We ran GGA-PBEsol on HgSnBi2 (space group Pmmn) and found that its formation energy per atom is 0.0 eV/atom.
We ran r2SCAN+rVV10 on Mg2TeO5 (space group Cmcm) and found that its theoretical band gap is 3.0 eV.
We ran r2SCAN meta-GGA on CuSr2Ge2O7 (space group P-421m) and found that its site magnetic moment (max.) is 0.69 μ_B, its saturation magnetisation μ_0M_s is 0.00 T and its E(lowest non-FM order) − E(FM) is -1 meV per magnetic atom.
When the (310) face of W4Ta5 (space group I4/mmm) is calculated with r2SCAN meta-GGA, the surface energy is 3.4 J/m2.
We ran r2SCAN meta-GGA on Hf3B2 (space group P4/mbm) and found that its site magnetic moment (max.) is 0.12 μ_B, its saturation magnetisation μ_0M_s is 0.07 T and its absolute DOS spin polarization at E_F is 11 %.
We ran r2SCAN+rVV10 on BaMg2S3 (space group C2/m) and found that its formation energy per atom is -1.9 eV/atom.
When Zn16CuAg7B8O32 (space group I-42m) is calculated with r2SCANh, the formation energy per atom is -1.7 eV/atom.
We ran r2SCAN+U+rVV10 on MoCa2O4 (space group Pbca) and found that its bulk modulus is 146 GPa.
When the point defect O_i in RhSc3O (space group Cmcm) is calculated with r2SCAN meta-GGA, the E_b of one added O atom is 5.24 eV, the excess volume of the cell with one added O atom over the pristine cell is 8.5 Å^3 and the O-induced change in net cell magnetic moment (one atom added) is 0.00 μ_B.
When Be2BaN2 (space group I4/mcm) is calculated with r2SCAN meta-GGA, the net magnetic moment μ is 0.0 μ_B/atom.
We ran r2SCAN+rVV10 on melilite-type ZnBa2Ge2OS6 (remark: no self-trapped carrier was found) and found that its E_ST (electron) is 0.00 eV.
When Sn7Be8HfAs16 (space group I-4) is calculated with r2SCANh, the volume per atom is 22 Å³/atom.
When W2Ag3Na3O6F6 (space group R-3) is calculated with G0W0 from r2SCAN, before the exciton, the theoretical G0W0 band gap without excitonic effects is 4.30 eV.
When ordered Zr0.75Ti0.25Fe2 (space group R3m) is calculated with r2SCAN meta-GGA, the bulk modulus is 138 GPa.
When GdCoGa2 (space group Cmmm) is calculated with r2SCAN meta-GGA, the volume per atom is 18 Å³/atom.
When Ni2CoTi (space group Cmcm) is calculated with r2SCAN meta-GGA, the site magnetic moment (max.) is 1.25 μ_B, the saturation magnetisation μ_0M_s is 0.25 T, the absolute DOS spin polarization at E_F is 69 % and the E(lowest non-FM order) − E(FM) is 67 meV per magnetic atom.
We ran r2SCAN meta-GGA on Pb2ZnB2O6 (space group C2/m) and found that its density is 7.49 g cm⁻³, its decomposition energy (negative if stable) is 53 meV/atom and its crystal binding energy relative to isolated atoms is 5.25 eV/atom.
We ran r2SCAN meta-GGA on the (310) face of Mo4VSi3 (space group I4/mcm) and found that its surface energy is 2.7 J/m2.
When CdHg2I6 (space group C2/c) is calculated with G0W0 from r2SCAN (with r2SCAN's spin-orbit coupling added), the theoretical minimum direct band gap (G0W0+SOC) is 2.85 eV and the lowest direct bandgap relative to the fundamental bandgap (one-shot GW with spin-orbit interaction) is 0.00 eV.
We ran r2SCAN meta-GGA on HoTaO4 (space group C2/c) and found that its formation energy per atom is -3.6 eV/atom.
We ran band alignment (HSE06, as a correction to r2SCAN+rVV10) on the (100) face of HgGdCsTe3 (space group Cmcm) (against: InP) (remark: a learned potential puts a cut that couldn't be used 0.06 J/m² lower) and found that its E_CBM − E_CBM(InP) at the HSE06 level is 1.97 eV, its hole barrier height Φ_h from InP (HSE06) is -1.66 eV and its HSE06 limiting barrier height for carriers from InP is -1.66 eV.
When InAlSe3 (space group P61) is calculated with HSE06 hybrid DFT, the formation energy per atom is -0.8 eV/atom.
We ran r2SCAN meta-GGA on Al18Hf36N18S (space group Amm2) (spin polarization neglected) and found that its formation energy per atom is -1.2 eV/atom.
We ran HSE06+MBD-FI on HfGeTe4 (space group Cmc21) (scheme: MBD-FI, parts: layers) and found that its HSE06+MBD-FI exfoliation energy is 21.2 meV/Å^2.